First-principles data

| compound | symmetry | system | method | remark | result |
|---|---|---|---|---|---|
| ZrGePbO6 | P2 | - | LAK | doubtful | hole mass (harmonic mean over directions) 5.514 m_e |
| K<sub>4</sub>SnO<sub>4</sub> (potassium orthostannate) | P-1, no. 2 | -0.5% biaxial strain parallel to (001) | DFT (PBEsol) | doubtful | hole mass (harmonic mean over directions) 4.118 m_e |
| tin platinum sulfide SnPtS<sub>4</sub> | P2/m, no. 10 | - | DFT (r2SCAN) | - | hole mass (harmonic mean over directions) 0.528 m_e |
| scandium indium nitride Sc<sub>3</sub>InN<sub>4</sub> | Pm-3m, no. 221 | -0.8% biaxial strain parallel to (001) | mBJ | - | hole mass (harmonic mean over directions) 0.595 m_e |
| SnSi<sub>7</sub>C<sub>8</sub> | Cm, no. 8 | shear strain of +4.5% between the [001] and [010] directions | GFN1-xTB (tight binding) | - | hole mass (harmonic mean over directions) 1.158 m_e; energy relative to the unstrained cell 9.125 meV/atom; shear stress 5.649 GPa |
| PbGeCl<sub>4</sub> | R-3m, no. 166 | - | DFT (PBE) | doubtful | hole mass (harmonic mean over directions) 1.782 m_e |
| alpha-Si3N4 | P31c | -1% biaxial strain in the (11-20) plane | GFN1-xTB (tight binding) | doubtful | hole mass (harmonic mean over directions) 2.400 m_e |
| LuTaO<sub>4</sub> (lutetium tantalate) | P-4m2, no. 115 | - | DFT (PBE) | - | hole mass (harmonic mean over directions) 1.397 m_e |
| Li2VNbO6 | R-3 | on the lattice of Li2TaNbO6 | DFT (PBE) | doubtful | hole mass (harmonic mean over directions) 2.576 m_e |
| rubidium silver oxide RbAgO | I4/mmm, no. 139 | - | WC | doubtful | hole mass (harmonic mean over directions) 3.691 m_e |
| Cd<sub>2</sub>SSe | R3m, no. 160 | - | WC | - | hole mass (harmonic mean over directions) 0.183 m_e |
| h-barium titanium oxide | - | uniaxially strained by +1% along [0001] | DFT (PBE) | - | hole mass (harmonic mean over directions) 3.229 m_e; energy relative to the unstrained cell 1.072 meV/atom; uniaxial stress, positive in tension 2.517 GPa |